Computed values

Calculations on solid Gd(C5HMe4)3 (C5HMe4 has SMILES Cc1c(C)c(C)[cH-]c1C) (molecular crystal, space group R-3, Z = 2 in the primitive cell, hypothetical structure based on the Y analogue) with PBE0-D4//rev-vdW-DF2 (remark: the same calculation in rev-vdW-DF2 missed its lab check on differences between like compounds; melting and decomposition are ignored; this method overstates metal-organics' vapor pressures, on average over tenfold) yield a decimal logarithm of the saturated vapour pressure in Pa at 25 °C of -3.6, a decimal logarithm of the saturated vapour pressure in Pa at 200 °C of 4.1, a decimal logarithm of the saturated vapour pressure in Pa at 250 °C of 5.3, a decimal logarithm of the saturated vapour pressure in Pa at 300 °C of 6.3 and a sublimation point at 1 Torr of 411 K. With rev-vdW-DF2, we obtain for solid Sr(C5Me5)2(thf)2 (C2/c molecular crystal with 4 formula units in the primitive unit cell) (remark: this method missed its lab check on differences between like compounds; melting and decomposition are ignored; this method overstates metal-organics' vapor pressures, on average over tenfold; this functional's sublimation energies depend on the pseudopotentials) a decimal logarithm of the saturated vapour pressure in Pa at 25 °C of -11.8, a decimal logarithm of the saturated vapour pressure in Pa at 225 °C of 0.4, a decimal logarithm of the saturated vapour pressure in Pa at 275 °C of 2.1, a decimal logarithm of the saturated vapour pressure in Pa at 325 °C of 3.4 and a sublimation point at 1 Torr of 550 K. Calculations on solid Os(C8H10O)(acac)2 (C8H10O has SMILES C1=CC2CC=CC(C1)O2) (molecular crystal, space group P-1, Z = 2 in the primitive cell, hypothetical structure based on the Ru analogue) with rev-vdW-DF2 (remark: this method missed its lab check on differences between like compounds; melting and decomposition are ignored; this method overstates metal-organics' vapor pressures, on average over tenfold; this functional's sublimation energies depend on the pseudopotentials) yield a decimal logarithm of the saturated vapour pressure in Pa at 25 °C of -6.4, a decimal logarithm of the saturated vapour pressure in Pa at 125 °C of -0.2, a decimal logarithm of the saturated vapour pressure in Pa at 175 °C of 1.8, a decimal logarithm of the saturated vapour pressure in Pa at 225 °C of 3.4 and a sublimation point at 1 Torr of 457 K. With rev-vdW-DF2, we obtain for solid Cr(C5H7O2)3 (P21/c molecular crystal with 4 formula units in the primitive unit cell) (remark: this method missed its lab check on differences between like compounds; melting and decomposition are ignored; this method overstates metal-organics' vapor pressures, on average over tenfold; this functional's sublimation energies depend on the pseudopotentials) a decimal logarithm of the saturated vapour pressure in Pa at 100 °C of 0.4, a decimal logarithm of the saturated vapour pressure in Pa at 150 °C of 2.6 and a decimal logarithm of the saturated vapour pressure in Pa at 200 °C of 4.4. With rev-vdW-DF2, we obtain for SeOF2 (solid) (molecular crystal, space group Pca21, 4 formula units per primitive cell) (remark: this method missed its lab check on differences between like compounds; melting and decomposition are ignored; the crystal's bond lengths may be wrong, to judge by measurements; this functional's sublimation energies depend on the pseudopotentials) a decimal logarithm of the saturated vapour pressure in Pa at -50 °C of -0.1, a decimal logarithm of the saturated vapour pressure in Pa at 0 °C of 2.5, a decimal logarithm of the saturated vapour pressure in Pa at 25 °C of 3.5, a decimal logarithm of the saturated vapour pressure in Pa at 50 °C of 4.4 and a sublimation point at 1 Torr of 264 K. Calculations on solid Zr2(NMe2)8 (molecular crystal, space group C2/c, Z = 2 in the primitive cell, hypothetical structure based on the Hf analogue) with r2SCAN+rVV10//rev-vdW-DF2 (remark: the same calculation in rev-vdW-DF2 missed its lab check on differences between like compounds; melting and decomposition are ignored; a very soft mode may overstate the entropy and pressure) yield a decimal logarithm of the saturated vapour pressure in Pa at 25 °C of 0.2. Calculations on Os(CO)4Cl2 (solid) (C2/c molecular crystal with 2 formula units in the primitive unit cell) with r2SCAN-D4//rev-vdW-DF2 (remark: the same calculation in rev-vdW-DF2 missed its lab check on differences between like compounds; melting and decomposition are ignored; this method overstates metal-organics' vapor pressures, on average over tenfold) yield a decimal logarithm of the saturated vapour pressure in Pa at 0 °C of -1.1, a decimal logarithm of the saturated vapour pressure in Pa at 25 °C of 0.3, a decimal logarithm of the saturated vapour pressure in Pa at 50 °C of 1.5, a decimal logarithm of the saturated vapour pressure in Pa at 100 °C of 3.4 and a sublimation point at 1 Torr of 339 K. With PBE0-D4//rev-vdW-DF2, we obtain for solid Mn(C10H27Si3)(C9H21Si2) (C10H27Si3 has SMILES C[Si](C)(C)[C-]([Si](C)(C)C)[Si](C)(C)C, C9H21Si2 has SMILES C[Si](C)(C)C=C[CH-][Si](C)(C)C) (molecular crystal, space group P-1, 2 formula units per primitive cell) (remark: the same calculation in rev-vdW-DF2 missed its lab check on differences between like compounds; melting and decomposition are ignored; this method overstates metal-organics' vapor pressures, on average over tenfold) a decimal logarithm of the saturated vapour pressure in Pa at 25 °C of -2.3, a decimal logarithm of the saturated vapour pressure in Pa at 125 °C of 2.9, a decimal logarithm of the saturated vapour pressure in Pa at 175 °C of 4.5, a decimal logarithm of the saturated vapour pressure in Pa at 225 °C of 5.9 and a sublimation point at 1 Torr of 380 K. With rev-vdW-DF2, we obtain for solid Re(C9H18N)O3 (C9H18N has SMILES CC1(C)CCCC(C)(C)[N-]1) (Pnma molecular crystal, 4 f.u. per primitive cell) (remark: this method missed its lab check on differences between like compounds; melting and decomposition are ignored; this method overstates metal-organics' vapor pressures, on average over tenfold; this functional's sublimation energies depend on the pseudopotentials) a decimal logarithm of the saturated vapour pressure in Pa at 25 °C of -2.2, a decimal logarithm of the saturated vapour pressure in Pa at 75 °C of 0.4, a decimal logarithm of the saturated vapour pressure in Pa at 125 °C of 2.3, a decimal logarithm of the saturated vapour pressure in Pa at 175 °C of 3.8 and a sublimation point at 1 Torr of 392 K. Calculations on solid Zr(C11H19O2)4 (C11H19O2 has SMILES CC(C)C(=O)C=C([O-])CC(C)(C)C) (molecular crystal, space group C2/c, Z = 2 in the primitive cell, hypothetical structure based on the Hf analogue) with r2SCAN-D4//rev-vdW-DF2 (remark: the same calculation in rev-vdW-DF2 missed its lab check on differences between like compounds; melting and decomposition are ignored; this method overstates metal-organics' vapor pressures, on average over tenfold; a very soft mode may overstate the entropy and pressure) yield a decimal logarithm of the saturated vapour pressure in Pa at 25 °C of -7.3, a decimal logarithm of the saturated vapour pressure in Pa at 200 °C of 3.5, a decimal logarithm of the saturated vapour pressure in Pa at 250 °C of 5.3, a decimal logarithm of the saturated vapour pressure in Pa at 300 °C of 6.7 and a sublimation point at 1 Torr of 439 K. Calculations on Os3(CO)9Se2 (solid) (P-1 molecular crystal with 2 formula units in the primitive unit cell) with r2SCAN-D4//rev-vdW-DF2 (remark: the same calculation in rev-vdW-DF2 missed its lab check on differences between like compounds; melting and decomposition are ignored; this method overstates metal-organics' vapor pressures, on average over tenfold) yield a decimal logarithm of the saturated vapour pressure in Pa at 25 °C of -2.3, a decimal logarithm of the saturated vapour pressure in Pa at 50 °C of -0.7, a decimal logarithm of the saturated vapour pressure in Pa at 100 °C of 1.9, a decimal logarithm of the saturated vapour pressure in Pa at 150 °C of 3.8 and a sublimation point at 1 Torr of 379 K. Calculations on solid C4N4S4Si (SMILES S=C=N[Si](N=C=S)(N=C=S)N=C=S) (molecular crystal, space group I41/a, 8 formula units per primitive cell) with PBE0-D4//rev-vdW-DF2 (remark: the same calculation in rev-vdW-DF2 missed its lab check on differences between like compounds; melting and decomposition are ignored; a very soft mode may overstate the entropy and pressure) yield a decimal logarithm of the saturated vapour pressure in Pa at 25 °C of -2.1, a decimal logarithm of the saturated vapour pressure in Pa at 75 °C of 0.9, a decimal logarithm of the saturated vapour pressure in Pa at 125 °C of 3.1 and a sublimation point at 1 Torr of 374 K. With rev-vdW-DF2, we obtain for Ga(hfac)3(s) (molecular crystal, space group P21/c, Z = 4 in the primitive cell, hypothetical structure based on the Cr analogue) (remark: this method missed its lab check on differences between like compounds; melting and decomposition are ignored; this method overstates metal-organics' vapor pressures, on average over tenfold; a very soft mode may overstate the entropy and pressure; this functional's sublimation energies depend on the pseudopotentials) a decimal logarithm of the saturated vapour pressure in Pa at 0 °C of -1.2, a decimal logarithm of the saturated vapour pressure in Pa at 25 °C of 0.7 and a decimal logarithm of the saturated vapour pressure in Pa at 50 °C of 2.3.